Calculated properties

When MnF2 (P42/nmc) is calculated with r2SCAN+U, the nearest-neighbour Mn–F distance is 2.14 angstrom.
We ran r²SCAN on AgMgO2 (#65) and found that its nearest-neighbour Ag–O distance is 2.00 angstrom and its nearest-neighbour Mg–O distance is 2.05 angstrom.
We ran r2SCAN+U on RaLa2Fe2O7 (#139) and found that its nearest-neighbour Fe–O distance is 2.00 angstrom, its nearest-neighbour La–O distance is 2.33 angstrom and its nearest-neighbour Ra–O distance is 2.81 angstrom.
When Sr5Bi2Te2S6 (#164) is calculated with r2SCAN+rVV10, the nearest-neighbour Sr–S distance is 2.99 angstrom and the nearest-neighbour Bi–Te distance is 3.03 angstrom.
We ran r²SCAN on Hf3Zr3FeAl2 (#189) and found that its nearest-neighbour Hf–Fe distance is 2.58 angstrom and its nearest-neighbour Zr–Al distance is 2.94 angstrom.
When CeAl(BO3)2 (R-3) is calculated with r2SCAN+U, the nearest-neighbour B–O distance is 1.37 angstrom, the nearest-neighbour Al–O distance is 1.91 angstrom and the nearest-neighbour Ce–O distance is 2.45 angstrom.
We ran r2SCAN+rVV10 on TlAgThBr6 (#163) and found that its nearest-neighbour Th–Br distance is 2.85 angstrom, its nearest-neighbour Ag–Br distance is 2.87 angstrom and its nearest-neighbour Tl–Br distance is 3.24 angstrom.
We ran r2SCAN+rVV10 on TlAuSnS3 (P21/m) and found that its nearest-neighbour Au–S distance is 2.31 angstrom, its nearest-neighbour Sn–S distance is 2.48 angstrom and its nearest-neighbour Tl–S distance is 3.09 angstrom.